Computed values

Q: What does DFT-PBE give for La2PtO4 (space group I4/mmm) (remark: doubtful)?
A: The density of states within about 0.2 eV of the Fermi level is 0.163 states/eV per atom.

Task: estimate the DFT (LDA) result for RuAg intermetallic (space group P63/mmc, #194).
Answer: density of states within about 0.2 eV of the Fermi level 1.401 states/eV per atom and mean Fermi velocity 3.216 10⁵ m/s

Task: estimate the DFT-PBEsol result for GeNbSi3Ti3 (space group Pm, #6) (shear strain of +1.5% between the [010] and [001] directions).
Answer: density of states within about 0.2 eV of the Fermi level 0.595 states/eV per atom, energy relative to the unstrained cell 1.819 meV/atom and shear stress 2.606 GPa

Task: estimate the DFT-PBEsol result for Pt6GaAl intermetallic (space group P4/mmm, #123) (under 1.5 GPa).
Answer: density of states within about 0.2 eV of the Fermi level 0.637 states/eV per atom

Task: estimate the DFT-PBE result for As3In4N (space group P-43m, #215) (constrained to the In4P3N lattice) (remark: doubtful).
Answer: density of states within about 0.2 eV of the Fermi level 0.073 states/eV per atom

Q: What does DFT-PBE give for Hg3Bi2 intermetallic (space group Pn-3m, #224) (remark: doubtful)?
A: The density of states within about 0.2 eV of the Fermi level is 0.568 states/eV per atom.

Task: estimate the optB88-vdW result for the tungsten molybdenum nitride WMoN2 (space group P-6m2, #187) (shear strain of +2.4% between the [1-100] and [0001] directions).
Answer: density of states within about 0.2 eV of the Fermi level 0.436 states/eV per atom

Q: What does DFT-PBE give for Cu3Rh intermetallic (space group R-3m, #166) (constrained to the Ru3Rh lattice)?
A: The density of states within about 0.2 eV of the Fermi level is 0.759 states/eV per atom, the mean Fermi velocity is 3.976 10⁵ m/s, the Drude plasma energy (mean over directions) is 6.234 eV, the Drude plasma energy (in the basal plane) is 6.524 eV, the Drude plasma energy (along c) is 5.611 eV and the resistivity times mean free path, ρλ (mean over directions) is 8.208 10⁻¹⁶ Ω m².

Q: What does DFT-r2SCAN give for the zirconium hafnium carbide ZrHfC2 (space group R-3m, #166)?
A: The density of states within about 0.2 eV of the Fermi level is 0.127 states/eV per atom.

Task: estimate the DFT-PBEsol result for B3SbN2As2 (space group P3m1).
Answer: density of states within about 0.2 eV of the Fermi level 0.156 states/eV per atom

Q: What does DFT-PBE give for the lead cadmium sulfide PbCdS2 (space group Cm, #8)?
A: The density of states within about 0.2 eV of the Fermi level is 0.047 states/eV per atom.

Task: estimate the DFT-PBEsol result for a nanosheet of S3SeV2 (isotropic in-plane strain of +4%).
Answer: density of states within about 0.2 eV of the Fermi level 0.528 states/eV per atom, spin polarisation near the Fermi level -54.94 %, largest spin moment on one atom 0.814 μB, energy relative to the unstrained cell 33.73 meV/atom and mean in-plane stress, positive in tension 4.524 N/m

Task: estimate the DFT-PBEsol result for GeHfO6V (space group P3m1, #156) (under 10 GPa).
Answer: density of states within about 0.2 eV of the Fermi level 0.505 states/eV per atom, spin polarisation near the Fermi level 100 % and largest spin moment on one atom 1.139 μB

Q: What does DFT-PBEsol give for NbRu (space group P4/mmm) (+2.4% shear strain between [110] and [001])?
A: The density of states within about 0.2 eV of the Fermi level is 1.151 states/eV per atom, the mean Fermi velocity is 4.652 10⁵ m/s, the energy relative to the unstrained cell is 1.508 meV/atom and the shear stress is 1.313 GPa.

Q: What does DFT-PBEsol give for L11 CuPt (remark: doubtful)?
A: The density of states within about 0.2 eV of the Fermi level is 0.444 states/eV per atom.

Q: What does WC give for CdPbSSe (space group P4/mmm, #123)?
A: The density of states within about 0.2 eV of the Fermi level is 0.150 states/eV per atom.